compound, space group, functional, calculated band gap [eV], observed
CaCl2, Fm-3m, GW (G0W0@PBE), 7.64, "CaCl2 (Pnnm): band gap 10.5 eV (single crystal, XPS and quantum yield)"